Computed values

formula & space group & case & theory & remark & result \\
\hline
Ag₆GeSO₈ & I4₁/amd, No. 141 & - & hybrid DFT (HSE06) & - & calculated smallest direct gap 0.794 eV \\
HfTaSnSe6 & Cm & - & r2SCAN+D3(BJ) & - & volume 24.8 Å³ per atom \\
cinnabar (HgS) & P3221 & +3% shear strain between [1-100] and [11-20] & vdW-DF & - & hole mass (harmonic mean over directions) 1.032 m_e; energy relative to the unstrained cell 1.117 meV/atom; shear stress 0.495 GPa \\
Mn₄FeAl₅ & P4/mmm, No. 123 & - & DFT (r2SCAN) & doubtful: it includes the strain energy of another functional's geometry & formation energy -0.26 eV per atom \\
niobium gallium carbide MAX phase & - & - & DFT (r2SCAN) & - & density of states within about 0.2 eV of the Fermi level 0.421 states/eV per atom \\
Mg₂Ni₁₀As₃P & C2, No. 5 & biaxially strained by +3% in the (010) plane, cell otherwise fixed & WC & - & density of states within about 0.4 eV of the Fermi level 0.687 states/eV per atom \\
Y₄P₃Bi & Cmmm, No. 65 & - & DFT (r2SCAN) & - & density of states within about 0.2 eV of the Fermi level 0.095 states/eV per atom \\
alpha-tungsten carbide & - & uniaxial [1-100] strain of +2.4% & DFT (r2SCAN) & - & density of states within about 0.2 eV of the Fermi level 0.136 states/eV per atom; energy relative to the unstrained cell 11.57 meV/atom; uniaxial stress, positive in tension 14.75 GPa \\